DFT results

HISS run on interstitial C near the interface of SiO2 on 4H-SiC(1-100), 6.2 Å into the 4H-SiC from interface 2, bonded to 1 C + 2 Si at charge +2, bonded to 4 Si at charge -2 (remark: one site in one model; the defect moves or rebonds away from this site; its depth differs with its charge; the same calculation in HSE06 missed its lab check) finished: E_t − E_v (-1/-2), 4H-SiC = 3.28 eV